| compound | symmetry | case | theory | remark | result |
|---|---|---|---|---|---|
| Li2SnGeSe4 | Cm | - | DFT-HSE06 | - | theoretical electronic band gap 2.10 eV |
| Y4Sb2S3 | P-3m1 | on the lattice of Bi4Sb2S3 | rVV10 | without LO-TO splitting | highest phonon wavenumber at q = 0 (without LO–TO splitting) 234 cm-1 |
| VAu intermetallic | Pmma | - | DFT-PBEsol | - | K_0 203 GPa |
| SrGeNb2O8 | C2/m | -3% biaxial strain in the (001) plane | PET-OMAD-S (machine-learned potential) | without LO-TO splitting | highest phonon wavenumber at q = 0 (without LO–TO splitting) 894 cm-1 |